{"formula": "diamond cubic silicon", "sg": "Fd-3m, no. 227", "case": "Ru_i defect, charge +1, spin 1/2, about D2d symmetry, nucleus: Si with 4 Si at 2.33 to 2.40 Å and 1 Ru at 2.44 Å, 2.44 Å from the atom with the most spin, mean of 4 alike", "xc": "DD-PBE0 on HSE06 geometries", "remark": "the isotropic part lacks core polarization", "isotropic ²⁹Si hyperfine coupling a [MHz]": -6.38, "axial ²⁹Si hyperfine coupling b (A∥ = a + 2b) [MHz]": -8.49}
{"formula": "dissociation of adsorbed IrCl into adsorbed Ir and Cl on Ir(111) with 9.7 preadsorbed O atoms per nm²", "case": "lateral cell area: 1.03 nm²", "xc": "harmonic transition-state theory on RPBE//rev-vdW-DF2", "remark": "the layer rearranges into a higher form than its reference, and a lower one may exist; the barrier may be too high, as the path starts above the reactants' lowest state; the saddle has no imaginary mode on a rigid slab; the search may have missed a lower arrangement of the layer", "log10 of the forward rate constant in s⁻¹ (200 °C)": -15.5, "log10 of the forward rate constant in s⁻¹ (300 °C)": -10.7, "log10 of the forward rate constant in s⁻¹ (400 °C)": -7.2, "log10 of the backward rate constant in s⁻¹ (300 °C, per site at unit coverages)": -2.7}
{"formula": "interstitial H near the interface of SiO2 on Si(001) under 1.5% biaxial compression", "case": "8.3 Å into the Si from interface 1, bonded to 2 Si at charge +1, bonded to 1 Si at charge -1", "xc": "TASK", "remark": "one site in one model; a metastable level in HSE06; the same calculation in HSE06 missed its lab check", "transition level above valence band of Si (+1/0) [eV]": 0.56, "transition level above valence band of Si (0/-1) [eV]": 0.43}
{"formula": "neutral Cl atom interacting with a neutral Ar atom in vacuum", "case": "in the lowest electronic state located", "xc": "scalar-relativistic r2SCAN", "highest occupied orbital energy (1.6 Å apart) [eV]": -2.60, "highest occupied orbital energy (1.8 Å apart) [eV]": -4.40, "highest occupied orbital energy (2 Å apart) [eV]": -6.10, "highest occupied orbital energy (2.2 Å apart) [eV]": -7.41, "highest occupied orbital energy (2.4 Å apart) [eV]": -7.88, "highest occupied orbital energy (2.6 Å apart) [eV]": -8.04}
{"formula": "As⁺ production in the gas phase through e⁻ + AsS → As⁺ + S + 2e⁻", "xc": "ωB97M-V//ωB97X-D3(BJ)", "remark": "not checked against measurements; an atom's spin-orbit lowering may be too small", "thermochemical threshold energy at 0 K [eV]": 13.59}
{"formula": "cod adsorbed on Rh(211)", "case": "cod: 1,5-cyclooctadiene", "xc": "detailed balance with unit sticking on RPBE//rev-vdW-DF2", "remark": "the same calculation in rev-vdW-DF2 missed its lab check on binding energies", "log10 of the desorption rate constant in s⁻¹ (200 °C)": 8.3, "log10 of the desorption rate constant in s⁻¹ (300 °C)": 10.1, "log10 of the desorption rate constant in s⁻¹ (400 °C)": 11.2}
{"formula": "SiCl3I adspecies on the Si termination of NiSi2(111)", "xc": "rev-vdW-DF2", "zero-point energy change on adsorption [eV]": 0.02, "net Bader charge on the adsorbate [e]": -0.03, "work function change on adsorption (one adsorbate per 1.15 nm²) [eV]": -0.08, "highest harmonic wavenumber of the adsorbate [cm-1]": 577}
{"formula": "the aqueous oxidation of the Ge-Ge bond of GeH(GeH3)F-GeH3 (a cluster model of germanium) by HO2⁻", "case": "3 further explicit waters, etchant at 1 mol/L, multistep oxidation", "xc": "ωB97M-V/SMD//B3LYP-D4", "remark": "this method missed its lab check", "Gibbs energy of the reactant complex relative to the separated reactants (25 °C) [kJ/mol]": 21.0, "Gibbs energy of the intermediate relative to the separated reactants (adduct, 25 °C) [kJ/mol]": -13.2, "Gibbs energy of the second transition state relative to the separated reactants (Ge-O forms, Ge-Ge breaks and O-O breaks, 25 °C) [kJ/mol]": 76.1, "Gibbs energy of the product complex relative to the separated reactants (25 °C) [kJ/mol]": -379.7}
{"formula": "Ge(100)-(2×1), with one Cl on each dimer atom", "case": "etch step (*Ge)GeCl3 → *GeCl + GeCl2(g) (GeCl2 leaving; once the site has reacted with 2 Cl2), 1.28 nm² cell", "xc": "transition-state theory on rev-vdW-DF2//r2SCAN+rVV10", "remark": "r2SCAN+rVV10 missed its lab check on barriers; includes the strain of a crowded layer", "log10 of the rate constant of crossing the barrier in s⁻¹ (25 °C)": 8.0, "log10 of the rate constant of crossing the barrier in s⁻¹ (250 °C)": 10.1, "log10 of the rate constant of crossing the barrier in s⁻¹ (600 °C)": 11.2}
{"formula": "W at the Σ19 (116)[1-10] symmetric tilt grain boundary in bcc Mo", "case": "Mo substitutional site, 3.7 Å off the boundary plane, 1 solute/0.61 nm²", "xc": "r²SCAN", "remark": "this method missed its lab check", "segregation energy from a substitutional site in bulk Mo (negative if bound) [eV]": 0.02}
{"formula": "bare TiN(100) versus amorphous Si3N4 with 4.3 NH2 and 4.3 NH per nm²", "case": "initial uptake of RuO4 after the inhibitor N,N-dimethylaniline (100 Pa; a full layer wherever it stays), precursor at 10 Pa", "xc": "transition-state theory on rev-vdW-DF2//r2SCAN+rVV10 (no better than guessing on published processes)", "remark": "this method missed its lab check on sticking probabilities; first steps on ideal surfaces, not a film's selectivity; one patch of a glass that a learned potential made; the slab has a lower form; this approach missed its lab check on selectivity", "log10 of the uptake rate on TiN(100) over that on Si3N4 (150 °C)": 9.5, "log10 of the uptake rate on TiN(100) over that on Si3N4 (250 °C)": 9.0}
{"formula": "MoSi2", "sg": "I4/mmm", "case": "neutral Si vacancy, rich limits set by the pure elements or spontaneous vacancies, ignoring other compounds", "xc": "r²SCAN", "remark": "not checked against measurements; may not be converged with the cell's size", "formation energy (Mo-rich) [eV]": 1.71, "formation energy (Si-rich) [eV]": 2.41}
{"formula": "bare Ru(0001)", "case": "C atom (in C14H17Ru; bonded to H, 2 C and Ru, and to 2 Ru of the surface) of the adsorbed product of the step Ru(EtCp)2 → C14H17Ru* + H* (Ru(EtCp)2 dissociates at a C-H bond of an ethyl's CH3), coverage 0.99 per nm²", "xc": "r2SCAN+rVV10", "remark": "the product may have lower forms", "bond length C-H [Å]": 1.09, "bond length C-C [Å]": 1.46, "bond length C-Ru [Å]": 2.21, "shortest bond length C-Ru (to the surface) [Å]": 2.61, "longest bond length C-Ru (to the surface) [Å]": 2.62, "height above the adsorbate-free surface's top heavy atom [Å]": 2.2}
{"formula": "neutral Ca atom interacting with a neutral Br atom in vacuum", "case": "bromine projectile, calcium target at rest, energies in the laboratory system, classical scattering by the repulsive branch of the lowest state identified", "xc": "scalar-relativistic r2SCAN", "remark": "not checked against measurements", "nuclear stopping cross section (at 299 eV) [eV Å²]": 563, "nuclear stopping cross section (at 898 eV) [eV Å²]": 981, "nuclear stopping cross section (at 2994 eV) [eV Å²]": 1580, "nuclear stopping cross section (at 8981 eV) [eV Å²]": 2310}
{"formula": "non-crystalline TiO2 with 4.1 surface OH groups per square nanometer", "case": "reaction MoO2(acac)2 → MoO2(acac)* + acac* (MoO2(acac)2 = bis(acetylacetonato)dioxomolybdenum), slab cell with a surface area of 1.46 nm²", "xc": "rev-vdW-DF2//r2SCAN+rVV10", "remark": "r2SCAN+rVV10 missed its lab check on barriers; a higher saddle may lie on the way; an unconfirmed saddle; one patch of a glass that a learned potential made", "transition-state energy (relative to the separated reactants) [eV]": -0.74}
{"formula": "amorphous ternary oxide containing gallium and zinc in a mole ratio of 5 to 1", "case": "O atom (of a hydroxyl; neighbours Ga at 1.95 Å (which has 4 O), Ga at 1.99 Å (5 O); H at 0.977 Å; 0.98 Å from the defect) at interstitial H (charge +1; as a hydroxyl; nearest metals Ga at 2.5 Å, Ga at 2.5 Å, Zn at 2.6 Å, Zn at 2.9 Å and Ga at 3.1 Å)", "xc": "r²SCAN", "remark": "such values missed their lab check; a learned potential made the glass", "quadrupole coupling C_Q of ¹⁷O [MHz]": -6.27, "field-gradient asymmetry η": 0.82}